First-principles data

PET-MAD-S 1.6 (machine-learned potential) predicts that In6P3As2Sb in Pmm2 has a Debye temperature ΘD from the average sound velocity of 244.9 K. GGA-PBEsol gives CaMg₂BN₃ in #194 (remark: without LO-TO splitting) a highest-frequency Γ mode without LO–TO splitting of 1723 cm^-1. PET-MAD-S 1.6 (machine-learned potential) gives Hg₆S₅Se in #156 a ΔEf of -0.23 eV/atom. BEEF-vdW gives Ba₃Au₂Zn₂As₄ (barium gold zinc arsenide) in #164 (uniaxial strain ε = -1.5% along [11̄00]) a cell volume per atom of 27.3 Å³ per atom. optB88-vdW gives Ru₂LaSiAs in #107 a cell volume per atom of 18.6 Å³ per atom. HSE gives YSi₂ (yttrium silicide) in #191 (under +3.6% shear between [0001] and [11̄00]) an electronic density of states near the Fermi level (within about 0.2 eV) of 0.573 states/eV per atom, a Fermi-surface average of vF of 6.792 10⁵ m/s, a strain energy of 3.121 meV atom⁻¹ and a shear stress τ of 1.612 GPa. r²SCAN gives BaAg2O2 in I41/amd a ρ of 6.898 g cm⁻³, a mean nearest-neighbour (NN) spacing of 2.178 Å, an a-axis lattice constant of 5.856 Å, a unit-cell edge length c of 10.81 Å and an avg. NN distance at the Ag site (2 neighbors) of 2.078 Å. GGA-PBEsol gives RbLiMgCl₄ (rubidium lithium magnesium chloride) in #107 a cell volume per atom of 26.7 Å³ per atom. r²SCAN gives Ag₂B (silver boride) in #225 an electronic density of states near the Fermi level (within about 0.4 eV) of 0.384 states/eV per atom. r²SCAN predicts that Sc6Cu4AlIn in I4/mmm has a cell volume per atom of 18.3 Å³ per atom. r²SCAN predicts that ZrGeSb in #129 (uniaxial strain ε = -1% along [001]) (remark: without LO-TO splitting) has a highest-frequency Γ mode without LO–TO splitting of 220 cm^-1. r²SCAN gives intermetallic Nb₂VAu₉ in #164 a frequency of the lowest Γ-point optical mode (negative values denote imaginary frequencies) of 40.40 cm^-1. GGA-PBEsol predicts that CsSnSe₃ (cesium tin selenide) in #2 (remark: doubtful) has a static εr of 11.5. MACE-MPA-0 (machine-learned potential) predicts that Sr₄SnTe₅ (strontium tin telluride) in #166 (remark: without LO-TO splitting) has a highest-frequency Γ mode without LO–TO splitting of 149 cm^-1. PET-OMAD-S (machine-learned potential) gives CuAlSnSe₄ (copper aluminum tin selenide) in #82 (-1% equibiaxial strain in (001)) a frequency of the lowest Γ-point optical mode (negative values denote imaginary frequencies) of 59.24 cm^-1. rMS-RPBEl predicts that TiVMoIr in F-43m has a ΔEf of -0.57 eV/atom.